3C-silicon carbide (F-43m, cubic), Pt_{Si}, q = +2
functional: r2SCAN
Pt–C interatomic distance (4 closest C neighbours): 2.01 angstrom
harmonic platinum–carbon stretch constant for the 4 closest carbon atoms: 9.0 eV/Å²